Calculated properties

Calculations on the (100) surface of Li2HfO3 (C2/m) (9.3 Å film) with DFT-PBEsol yield a CBM depth below vacuum of 1.97 eV.
Calculations on the (010) surface plane of monoclinic Cu3AlIn2O6 (#12) (9.5 Å film) with DFT-PBEsol yield a CBM depth below vacuum of 3.85 eV.
With DFT-PBE, we obtain for the (100) surface of ZrO2 (P42/nmc) (5.4 Å film) a CBM depth below vacuum of 2.28 eV. Measurements on ZrO2 (phase not stated) find an electron affinity of 2.5 eV.
With r²SCAN+D3(BJ), we obtain for the (100) surface plane of orthorhombic La4N2S3 (#58) (6.8 Å film) a CBM depth below vacuum of 3.09 eV.
Calculations on the (11-20) surface plane of hexagonal CdSe (#194) (8.1 Å film) with DFT-PBE yield a CBM depth below vacuum of 4.93 eV. In experiments on CdSe (P63mc), the electron affinity is 4.95 eV (approximate value).
Calculations on the (11-20) surface plane of rhombohedral HfSiC2 (#160) (8.2 Å film) with DFT-PBEsol yield a CBM depth below vacuum of 3.10 eV.
With DFT-PBE, we obtain for a sheet of HfSSe (P3m1) (3 layers) a CBM depth below vacuum of 5.08 eV.
Calculations on the (10-10) surface plane of wurtzite CdTe (11.8 Å film) with DFT (LDA) yield a CBM depth below vacuum of 4.20 eV. When CdTe (F-43m) is measured, the electron affinity is 4.28 eV (p-type).
Calculations on the (010) surface plane of orthorhombic Ge2N2O (#36) (11.7 Å film) with DFT-PBE yield a CBM depth below vacuum of 4.88 eV.
With PBE+D3(BJ), we obtain for a two-dimensional structure of rhombohedral WSSe (#160) (3 layers) (remark: doubtful) a CBM depth below vacuum of 5.06 eV.
With PBE+D3(BJ), we obtain for a sheet of BiSbBr6 (C2) (1 layer) a CBM depth below vacuum of 4.19 eV.
Calculations on a sheet of HfZrSn2S8 (Pm) (2 layers) with rev-vdW-DF2 yield a CBM depth below vacuum of 5.59 eV.